Simulation summary

PBE run on HfSnS4 (Imma, no. 74), (1 1 0) slab, 10.2 Å slab (remark: doubtful: it includes the strain energy of another functional's geometry) finished: surface energy σ = 0.3 J/m^2
SevenNet-l3i5+D3(BJ) (machine-learned potential) run on hexagonal-diamond germanium, substitutional Si (SiGe), 1/36 substitution finished: energy of substitution = 0.0 eV
PBEsol run on silver indium ditelluride (R3m, no. 160) finished: density of states at the Fermi level = 0.185 states/eV per atom, mean Fermi speed = 3.877 10⁵ m/s
r2SCAN run on WGeSn (C2/m), (100) surface, 17.3 Å film finished: work function = 4.5 eV
PBEsol run on Au2AgSn (P-6m2, no. 187) finished: lowest zone-center optical phonon frequency (negative if imaginary) = 77.74 cm^-1
PBE0@PBE run on ordered GaSe0.75S0.25 (Cm, no. 8) finished: calculated band gap = 2.6 eV
HSE06@PBE run on PbSnI4 (P2/m) finished: calculated min. direct gap = 2.466 eV
PBEsol run on B33 ZrNi (Cmcm), (010) surface, 9.9 Å film finished: D(E) averaged from about 0.2 eV below to about 0.2 eV above E_F = 0.882 states/eV per atom